First-principles data

AuCuSn2 [P-3m1], +1.5% uniaxial strain along [1-100], other dimensions held by DFT-PBE -> average nearest-neighbor distance ⟨dNN⟩ 2.728 Å, minimum first-shell distance around Sn 2.783 Å, longest Sn–X distance (X = first-shell neighbor) 2.897 Å
TlPO₃ (thallium metaphosphate) [P4̄2₁c], +1% axial strain along [001] at fixed cross-section by DFT-PBEsol -> average nearest-neighbor distance ⟨dNN⟩ 1.774 Å, minimum first-shell distance around P 1.498 Å, longest P–X distance (X = first-shell neighbor) 1.625 Å
trigonal Te [P3121], +1.5% shear strain between [1-100] and [11-20] by PBE+D3(BJ) -> average nearest-neighbor distance ⟨dNN⟩ 2.915 Å, minimum first-shell distance around Te 2.914 Å, longest Te–X distance (X = first-shell neighbor) 2.919 Å
24R-silicon carbide, sheared by +1.5% between the [11̄00] and [0001] axes by DFT-PBE -> average nearest-neighbor distance ⟨dNN⟩ 1.892 Å, minimum first-shell distance around C 1.890 Å, longest C–X distance (X = first-shell neighbor) 1.903 Å
RuNiGe₂ [P4/mmm], sheared by +5.4% between the [110] and [001] axes by DFT-PBEsol -> average nearest-neighbor distance ⟨dNN⟩ 2.473 Å, minimum first-shell distance around Ge 2.444 Å, longest Ge–X distance (X = first-shell neighbor) 3.009 Å
Zn₂SnGeN₄ [Pc], under biaxial strain of -1.5% in the (010) plane, other dimensions fixed by DFT-PBE -> average nearest-neighbor distance ⟨dNN⟩ 1.950 Å, minimum first-shell distance around Zn 2.010 Å, longest Zn–X distance (X = first-shell neighbor) 2.101 Å
PtS₂ (platinum disulfide), two-dimensional (2D) nanosheet, lattice fixed to that of PtSe₂ by DFT-PBEsol -> average nearest-neighbor distance ⟨dNN⟩ 2.415 Å, z_max − z_min of the atomic positions 2.255 Å, S-site bond length averaged over the 3 nearest neighbours 2.415 Å
InGaAl₂Se₆ [Pm], sheared by +1.5% between the [001] and [010] axes by DFT-PBEsol -> average nearest-neighbor distance ⟨dNN⟩ 2.399 Å, minimum first-shell distance around Se 2.327 Å, longest Se–X distance (X = first-shell neighbor) 2.624 Å
Zr₂NCl [P6̄m2], lattice fixed to that of Ti₂NCl by DFT-PBE -> average nearest-neighbor distance ⟨dNN⟩ 2.297 Å, Zr-site bond length averaged over the 3 nearest neighbours 2.225 Å
MoReSe₄, two-dimensional (2D) nanosheet by DFT-PBEsol -> average nearest-neighbor distance ⟨dNN⟩ 2.504 Å, z_max − z_min of the atomic positions 3.586 Å, cell parameter a 3.192 Å, lattice parameter b 5.680 Å, Se-site bond length averaged over the 3 nearest neighbours 2.525 Å
Mo₂SeTe₃, two-dimensional (2D) nanosheet, εxx = +1%, other strain components zero, x ∥ shortest lattice vector by DFT-PBE -> average nearest-neighbor distance ⟨dNN⟩ 2.640 Å, z_max − z_min of the atomic positions 3.675 Å, minimum first-shell distance around Te 2.721 Å, longest Te–X distance (X = first-shell neighbor) 2.735 Å
Nb₃Se₄ [P6₃/m], lattice fixed to that of Nb₃Te₄ by DFT (r2SCAN) -> average nearest-neighbor distance ⟨dNN⟩ 2.633 Å, average distance from the Se site to the atoms in its nearest-neighbour shell 2.806 Å
tetragonal perovskite strontium zirconate, +1.6% axial strain along [001] at fixed cross-section by DFT-PBE -> average nearest-neighbor distance ⟨dNN⟩ 2.224 Å, minimum first-shell distance around Sr 2.658 Å, longest Sr–X distance (X = first-shell neighbor) 2.908 Å
Ge₂BiSbSe₅ [R3m], under biaxial strain of +1% in the (0001) plane, other dimensions fixed by rev-vdW-DF2 -> average nearest-neighbor distance ⟨dNN⟩ 2.779 Å, minimum first-shell distance around Sb 2.839 Å, longest Sb–X distance (X = first-shell neighbor) 2.977 Å
TiN (titanium nitride), under biaxial strain of +2% in the (001) plane, other dimensions fixed by DFT-PBE -> average nearest-neighbor distance ⟨dNN⟩ 2.126 Å, minimum first-shell distance around N 2.126 Å, longest N–X distance (X = first-shell neighbor) 2.168 Å
Re₂SSeTe₂ [P3m1], lattice fixed to that of W₂SSeTe₂ by r2SCAN+rVV10 -> average nearest-neighbor distance ⟨dNN⟩ 2.539 Å, Re-site bond length averaged over the 6 nearest neighbours 2.588 Å
ZrNb2TaSi8 [C222], +3.6% biaxial strain in the (001) plane, other dimensions held by DFT (r2SCAN) -> average nearest-neighbor distance ⟨dNN⟩ 2.627 Å, minimum first-shell distance around Zr 2.719 Å, longest Zr–X distance (X = first-shell neighbor) 3.362 Å
YVZr₂ [P3m1], lattice fixed to that of YHfZr₂ by DFT-PBE -> average nearest-neighbor distance ⟨dNN⟩ 3.029 Å, V-site bond length averaged over the 12 nearest neighbours 3.107 Å
Na2In2GeS6 [Cc], +2.25% uniaxial strain along [100], other dimensions held by DFT-PBE -> average nearest-neighbor distance ⟨dNN⟩ 2.438 Å, minimum first-shell distance around Na 2.813 Å, longest Na–X distance (X = first-shell neighbor) 3.184 Å
L11 PtCu, under biaxial strain of +1% in the (0001) plane, other dimensions fixed by DFT (r2SCAN) -> average nearest-neighbor distance ⟨dNN⟩ 2.653 Å, minimum first-shell distance around Cu 2.653 Å, longest Cu–X distance (X = first-shell neighbor) 2.751 Å
K₃NbO₈ [I4̄2m], under biaxial strain of +3.6% in the (100) plane, other dimensions fixed by DFT (r2SCAN) -> average nearest-neighbor distance ⟨dNN⟩ 1.855 Å, minimum first-shell distance around Nb 2.012 Å, longest Nb–X distance (X = first-shell neighbor) 2.065 Å
MoPtNiAl₃ [Amm2], +2.4% axial strain along [100] at fixed cross-section by DFT (r2SCAN) -> average nearest-neighbor distance ⟨dNN⟩ 2.626 Å, minimum first-shell distance around Mo 2.645 Å, longest Mo–X distance (X = first-shell neighbor) 2.965 Å
Sn₃SiO₈ [R3̄], +3% axial strain along [112̄0] at fixed cross-section by DFT (r2SCAN) -> average nearest-neighbor distance ⟨dNN⟩ 1.921 Å, minimum first-shell distance around Sn 2.015 Å, longest Sn–X distance (X = first-shell neighbor) 2.206 Å
LaTe₃ (lanthanum tritelluride), two-dimensional (2D) nanosheet by DFT-PBE -> average nearest-neighbor distance ⟨dNN⟩ 3.200 Å, z_max − z_min of the atomic positions 9.570 Å, cell parameter a 4.430 Å, La-site bond length averaged over the 9 nearest neighbours 3.356 Å